Calculated properties

Tl2CsF3 in Pmc2_1, No. 26
functional: r²SCAN+rVV10
CBM effective mass: 0.53 m_e

SrGeSeO6 in P312, No. 149
functional: r2SCAN
CBM effective mass: 0.61 m_e

CuNa4TeO6 in C2/c, No. 15
functional: r²SCAN shifted to the HSE06 gap
long-wavelength limit of the optical refractive index n∞: 1.77
ε∞: 3.13
refractive index at a wavelength of 589 nm: 1.81
birefringence Δn at long wavelengths: 0.110
birefringence value (Δn) at λ = 589 nm: 0.132
Abbe coefficient: 28

TcGd6O12 in R-3, No. 148
functional: r2SCAN
average Bader charge of Gd: 2.15 e
average Bader charge of Tc: 2.56 e
average Bader charge of O: -1.29 e

SnInY4N in Cmcm, No. 63
functional: r2SCAN
DOS at EF: 0.10 per eV per atom

TaMn3 in P3m1
functional: r2SCAN
modulus of rigidity (G): 103 GPa
elastic modulus (E): 234 GPa
Poisson ratio: 0.14
theoretical density: 10.2 g/cc
bulk modulus (K): 106 GPa
universal elastic anisotropy (AU): 0.05

Ti5Os2 in R-3m
functional: r2SCAN
formation energy from the elements: -0.5 eV per atom

Ga2Cu3CaSb2O12 in Pn-3, No. 201, 121Sb Mössbauer spectrum
functional: r2SCAN
Sb Mössbauer isomer shift with respect to InSb: 8.19 mm/s
Sb Mössbauer quadrupole coupling constant e²qQ: 0.57 mm/s
Vzz at the Sb nucleus: -1.31 ×10²¹ V/m²
quadrupole asymmetry parameter for antimony: 0.00

InCuHf4C2 in P-6m2, No. 187
functional: r2SCAN
reflectance at a wavelength of 450 nm: 41 %
reflectance at a wavelength of 550 nm: 37 %
reflectance at a wavelength of 633 nm: 52 %
reflectance at a wavelength of 650 nm: 52 %

SrMgZn2Ga in Imm2
functional: r2SCAN
Sr 4d partial density of states at the Fermi level per eV per Sr atom: 0.78
Zn 3d partial density of states at the Fermi level per eV per Zn atom: 0.010
Ga 4s partial density of states at the Fermi level per eV per Ga atom: 0.036
Ga 4p partial density of states at the Fermi level per eV per Ga atom: 0.86

Nb2KCl11 in P-1, No. 2
functional: HSE06
calculated band-gap energy: 3.2 eV

C4H12Si in Pnma, No. 62
functional: r²SCAN+rVV10
density of states effective mass for electrons: 0.59 m_e
effective DOS Nc (T = 300 K): 1.1e+19 cm^-3
CB1–CB2 separation: 0.50 eV
effective mass (holes): 5.5 m_e
hole DOS mass mdh: 5.5 m_e
effective density of states in the valence band at room temperature: 3.2e+20 cm^-3